DFT results

MS-B86bl predicts that Ti2ZrC (C2/m) has a ΔHf of -0.47 eV atom⁻¹. SevenNet-0 (machine-learned potential) predicts that Mn2PtGe (P4/mmm) has a ΔHf of -0.20 eV atom⁻¹. PET-OMAD-S (machine-learned potential) gives AlGaTe5 (I-4) a ΔHf of -0.25 eV atom⁻¹. LDA predicts that SnZrGe2O7 (C2) (remark: doubtful: it includes the strain energy of another functional's geometry) has a ΔHf of -2.34 eV atom⁻¹.